Calculated properties

Formula	Space group	Case	experimental value	Functional	Calculated energy gap [eV]
La2ZrS5	Pnma, orthorhombic	-	-	HSE06 hybrid DFT	1.9
paraelectric SbSI	Pnma, orthorhombic	using the r2SCAN-rVV10 relaxed structure	optical gap = 1.95 eV (paraelectric, 300 K, optical absorption edge)	PBEsol with ACBN0's U's	1.8